Computed values

zinc-blende Si₀.₅Ge₀.₅, Cuᵢ, ordered alloy, total magnetic moment 0 μB for q = +1 and 1 μB for q = 0 by HSE06 -> generalised configuration coordinate offset ΔQ between the +1 and 0 charge states 0.38 amu^½ Å, max. atomic displacement, +1/0 0.02 Å
amorphous SiO₂ surface carrying 4.1 × 10¹⁴ OH/cm², band of the bend of OH bonded to Hf and Si (the higher in wavenumber of 2 such; one mode per cell) at the reacting site before the step (O)2HfCl2* + H2O → (O)2HfCl(OH)* + HCl (earlier: HfCl4 binds at O-H and loses Cl as HCl, then the grafted group loses Cl as HCl to another O-H), A_cell = 1.5 nm² by rev-vdW-DF2 (remark: not checked against measurements; one small patch, and a learned potential made the glass) -> out-of-plane IR intensity per cell 46 km/mol
amorphous HfO2 with 6.7 F per nm², C atom (bonded to 3 H and C) of intact adsorbed EtOH, coverage 0.84 per nm² by r2SCAN on r2SCAN+rVV10 geometries (remark: one small patch, and a learned potential made the glass; the surface is metastable, as it has a lower form; a bond of the surface opens) -> C Bader charge (ground state) 0.00 e, net Bader charge of the core-ionized carbon atom, core-hole charge included -1.09 e, extra electrons in the adsorbate's Bader volumes with the core hole relative to the ground state (overestimate of charge transfer) 0.08
amorphous ternary oxide containing indium and gallium in a mole ratio of 3 to 1, O atom (bonded to 4 In; 3.51 Å from the defect) at an O vacancy (charge 0; the missing O was bonded to 2 In and 2 Ga; nearest metals Ga at 1.5 Å, Ga at 1.7 Å, In at 2.5 Å, In at 2.7 Å and In at 3.6 Å) by r2SCAN (remark: not checked against measurements; a learned potential made the glass; with the core hole its sign may differ) -> initial-state O 1s core-level binding energy shift relative to the O average in the defect-free film -0.18 eV, change in the atom's initial-state O 1s binding energy on introducing the defect -0.01 eV
In-Ga-Zn oxide (amorphous, 2:3:1 metal atomic ratio), Ga atom (neighbours O at 1.75, 1.78 and 1.83 Å; nearest metal Ga at 3.16 Å; 2.06 Å from the defect) at an O vacancy (charge +2; the missing O was bonded to 2 In and 1 Ga; nearest metals In at 1.7 Å, Ga at 2.1 Å, In at 2.5 Å, Ga at 2.8 Å and Zn at 3.0 Å) by HSE06 on r2SCAN geometries (remark: such values missed their lab check; a learned potential made the glass; includes a lasting rearrangement of the glass) -> C_Q (e²qQ/h) of ⁷¹Ga 65.8 MHz, asymmetry parameter η of the electric field gradient tensor 0.27
intermediate in the aqueous cleavage of the Ge-Ge bond of GeH2(GeH3)-GeH3 (a cluster model of germanium) by water, 2 further explicit waters, in pure water, direct path with no adduct; at this point: with the bond broken and a new group on the center by ωB97M-V/SMD//B3LYP-D4 -> IAO partial charge of the central Ge 0.69 e, IAO charge on the leaving Ge -0.37 e, Ge-O Wiberg bond order (new bond) 0.67
interstitial H in amorphous In-Ga-O with an In/Ga atomic ratio of 1/1, N = 180 atoms, sample 4 by HISS + transition-state theory with r2SCAN prefactors (remark: a learned potential made the glass; the activation energy is too high, to judge by measurements) -> log₁₀ Dq (cm² s⁻¹), q = +1, at 100 °C -19.5, log₁₀ Dq (cm² s⁻¹), q = +1, at 200 °C -15.6, log₁₀ Dq (cm² s⁻¹), q = +1, at 300 °C -13.1, log₁₀ Dq (cm² s⁻¹), q = +1, at 400 °C -11.4
heavily chlorine-doped GaN (P63mc, 6.25% of the nitrogen replaced, 2.7×10²¹ dopant atoms/cm³), periodic dopants in charge state q = 0, undoped lattice parameters from r2SCAN by r2SCAN (remark: not checked against measurements; the structure may be peculiar to so small a cell) -> average relative change in lattice parameter for an unconstrained cell 1.627 %, c-axis lattice strain upon cell relaxation 2.045 %, lattice strain perpendicular to the c axis upon cell relaxation 1.419 %, fractional lattice constant change divided by dopant number density 5.93 Å^3, calculated Eg(strained) − Eg(unstrained) for the dopant-induced lattice strain alone -0.348 eV
In-Ga-Zn oxide (amorphous, 1:4:1 metal atomic ratio), Zn atom (neighbours O at 1.90, 1.96, 1.98 and 2.10 Å; nearest metal Ga at 2.89 Å; 2.66 Å from the defect) at an O vacancy (charge +2; the missing O was bonded to 2 Ga and 1 Zn; nearest metals Ga at 1.6 Å, Ga at 2.4 Å, Zn at 2.7 Å, Ga at 3.0 Å and Ga at 3.5 Å) by HSE06 on r2SCAN geometries (remark: such values missed their lab check; a learned potential made the glass; includes a lasting rearrangement of the glass) -> ⁶⁷Zn C_Q 30.1 MHz, asymmetry parameter η of the electric field gradient tensor 0.49
H₃PO₄-promoted aqueous-phase hydrolysis of the Si-Ge linkage in the SiH₂(OH)-GeH₃ cluster representing SiGe, adduct-free direct pathway, 1 M etchant, 3 added explicit waters by r2SCAN-D4/SMD//B3LYP-D4 (remark: this method missed its lab check; the change with temperature is unreliable; ωB97M-V's barriers for Ge and SiGe are far above those from measured etch rates) -> log10 of the per-bond transition state theory rate in s⁻¹ at 80 °C in 1 M etchant -2.4, log10 of the per-bond transition state theory rate in s⁻¹ at 160 °C in 1 M etchant -1.3
NH₂ adlayer on the Rh(100) surface, lateral cell area: 1.16 nm² by rev-vdW-DF2 -> surface work function at 0.9 adsorbates/nm² 4.99 eV, q_Bader per adsorbate (average, 0.9 nm⁻²) -0.23 e, surface work function at 3.4 adsorbates/nm² 3.97 eV, q_Bader per adsorbate (average, 3.4 nm⁻²) -0.26 e, surface work function at 5.2 adsorbates/nm² 3.48 eV, q_Bader per adsorbate (average, 5.2 nm⁻²) -0.28 e
ordered In₀.₁₂₅Al₀.₈₇₅N (space group Cm, #8), Mn(In), ordered compound, μi set to the pure elements by r2SCAN with HSE06 band edges (remark: not checked against measurements) -> formation energy with the Fermi level at midgap -0.48 eV, lowest-formation-energy charge state at midgap 0.00 e
In-Ga-Zn oxide (amorphous, 1:2:1 metal atomic ratio), O atom (bonded to 2 Ga and 1 Zn; 3.89 Å from the defect) at an O vacancy holding one H (charge +1; as H on metal; the missing O was bonded to 2 In, 1 Ga and 1 Zn; nearest metals Zn at 2.0 Å, In at 2.2 Å, In at 2.3 Å, Ga at 2.5 Å and In at 3.3 Å) by r2SCAN (remark: not checked against measurements; a learned potential made the glass; without the cell's charged background, about 0.2 eV higher per unit of positive charge; with the core hole its sign may differ) -> initial-state O 1s core-level binding energy shift relative to the O average in the defect-free film -0.29 eV, change in the atom's initial-state O 1s binding energy on introducing the defect -0.13 eV
theta-alumina (space group C2/m, #12), N(O)–Hᵢ pair, charge -1, spin 1/2, on the O site with 3 Al at a mean 1.83 Å, about Cs symmetry, nucleus: O with 3 Al at 1.78 Å, 2.93 Å from the atom with the most spin by r2SCAN on HSE06 geometries (remark: this charge is never the stable one; in a test radical the isotropic part was over 25% off the all-electron value) -> ¹⁷O hyperfine coupling (Axx + Ayy + Azz)/3 -126 MHz, anisotropic part b of the ¹⁷O hyperfine interaction (A∥ = a_iso + 2b) -8.91 MHz
a-InGaZnO₄ obtained at a quenching rate of 3 K ps⁻¹, O atom (bonded to 1 In, 2 Ga and 1 Zn; 2.59 Å from the defect) at an O vacancy holding one H (charge -1; as H on metal; the missing O was bonded to 2 Ga and 2 Zn; nearest metals Ga at 1.6 Å, Zn at 1.7 Å, Zn at 2.0 Å, Ga at 2.5 Å and Zn at 3.4 Å) by LAK on r2SCAN geometries (remark: such values missed their lab check; a learned potential made the glass; it may ionize in a larger cell; metals trap two of the electrons, and in HSE06 such forms are almost never as stable as charge +1) -> ¹⁷O quadrupole coupling constant (C_Q) -3.98 MHz
[VOF(OH)(H₂O)₃]⁺(aq)/[VOF(OH)(H₂O)₃](aq) half-cell by ωB97M-V/C-PCM//B3LYP-D4 with no outer waters and a literature proton hydration energy (remark: the same calculation in ωB97M-V/SMD missed its lab check) -> standard redox potential (vs. SHE) 1.36 V
silicon-I, Zr(Si), charge state 0, optimized geometry with off-center Zr by PBEsol (partly with r2SCAN force constants) + T-matrix (remark: not checked against measurements; from a small supercell, whose images affect the defect strongly) -> lowest resonance frequency of phonon scattering from scattering phase shifts, sharp and broad resonances alike 2.4 THz
tungsten carbide (space group P-6m2, #187), potassium diffusion by exchange with a vacancy, on the W sublattice, in a pair with one W vacancy by r2SCAN (remark: not checked against measurements; may not be converged with the cell's size) -> impurity–vacancy binding energy (positive if attractive) 2.84 eV
A-lanthanum oxide, Si(La)–Zr(La) pair, charge +1, spin 1/2, about Cs symmetry, nucleus: La with 7 O at 2.37 to 2.72 Å, 5.76 Å from the atom with the most spin, mean of 2 alike by DD-PBE0 on HSE06 geometries (remark: this charge is never the stable one) -> ∫(ρ↑ − ρ↓) dV over the atom's Voronoi cell 0.001 electrons
ordered Hf₀.₅Zr₀.₅O₂ (space group Pc, #7), Y(Zr)–Y(Zr) pair, polar orthorhombic phase, Hf and Zr in alternate (001) planes, charge -1, spin 1/2, about C1 symmetry, nucleus: Hf with 7 O at 2.09 to 2.25 Å, 2.1 Å from the atom with the most spin by DD-PBE0 on HSE06 geometries (remark: this charge is never the stable one) -> ∫(ρ↑ − ρ↓) dV over the atom's Voronoi cell -0.011 electrons
gas-phase reaction Mo((CH3)3CN)2(N(CH3)2)2 + SiH3OH → Mo((CH3)3CNH)((CH3)3CN)(N(CH3)2)2(OSiH3), second reactant: a molecular model of a lone silanol, in its smallest model; surface modeled: silica by ωB97X-D3(BJ) -> H–O distance in the product (broken bond) 2.24 Å, H–O Mayer bond order in the product (broken bond) 0.00, Mo–O internuclear separation for the product's new bond 2.05 Å, MBO(Mo–O) for the new bond in the product 0.65, H–N internuclear separation for the product's new bond 1.01 Å, MBO(H–N) for the new bond in the product 0.92
diamond (carbon), Sn(C)–V(C) pair, spin-1 center with charge 0, near-D3d configuration by r2SCAN on HSE06 geometries (remark: such values missed their lab check; not corrected for spin contamination) -> ZFS parameter D (spin-spin only) 1048 MHz, magnitude of the zero-field splitting parameter E (spin-spin contribution only) 0.00 MHz
first transition state in the aqueous cleavage of the Si-Si bond of SiF3-SiH3 (a cluster model of silicon) by water (helped by H3PO4), 3 further explicit waters, etchant at 1 mol/L, associative path; at this point: Si-O forms and 2 H transfers by B3LYP-D4/C-PCM -> Si-Si bond distance (bond to the leaving group) 2.344 Å, magnitude of the imaginary frequency ν‡ 628 cm-1, length of the forming Si–O bond 1.886 Å, entering group–reaction centre–leaving group angle 90 deg
In-Ga-Zn oxide (amorphous, 3:1:1 metal atomic ratio), O atom (bonded to 2 In, 1 Ga and 1 Zn at 1.95 to 2.22 Å), quenched sample no. 8, free of defects by HSE06 on r2SCAN geometries (remark: such values missed their lab check; a learned potential made the glass) -> ¹⁷O quadrupole coupling constant (C_Q) -2.43 MHz